We ran r2SCAN+U on K2NpO12W3 in R-3m, rhombohedral and found that its average volume per atom is 16.4 Å^3/atom.
When Ga2RuSc in Fm-3m, cubic is calculated with r2SCAN meta-GGA, the formation energy per atom is -0.56 eV/atom.
We ran r2SCAN+SOC on O12Rb2Te3Zr in R-3m, rhombohedral and found that its r2SCAN band gap with spin-orbit coupling is 2.52 eV.
When PdSe4Sn in C2/m, monoclinic is calculated with r2SCAN+rVV10, the density of states effective mass of holes is 0.40 m_0, the effective density of states in the valence band at room temperature is 6.3e+18 cm^-3 and the valence-band separation Ev1 − Ev2 is 0.66 eV.
When CmIr3P in I4mm, tetragonal is calculated with r2SCAN meta-GGA, the Cm-6d N(EF) in states per eV per Cm atom is 0.23, the Cm-5f N(EF) in states per eV per Cm atom is 0.11, the N_5d(EF) of Ir in states/(eV·Ir atom) is 0.64 and the N_3p(EF) of P in states/(eV·P atom) is 0.17.
When LaPd4Y3 in Pm, monoclinic is calculated with r2SCAN meta-GGA, the number of electrons in occupied 5d states per La atom is 2.2, the occupied La 5d band centre relative to EF is -2.26 eV, the number of electrons in occupied 4f states per La atom is 0.2, the occupied La 4f band centre relative to EF is -2.33 eV, the number of electrons in occupied 4d states per Y atom is 1.9 and the occupied Y 4d band centre relative to EF is -2.18 eV.
We ran r2SCAN meta-GGA on F2Fe2OS2Sr2 in I4/mmm, tetragonal and found that its total magnetic moment per atom is 0.00 μB/atom.
We ran r2SCAN meta-GGA on ordered Ba0.8Ca0.2H2 in R-3m, rhombohedral and found that its average atomic basin volume of barium from Bader analysis is 28.9 Å^3, its average atomic basin volume of calcium from Bader analysis is 15.4 Å^3 and its average atomic basin volume of hydrogen from Bader analysis is 15.9 Å^3.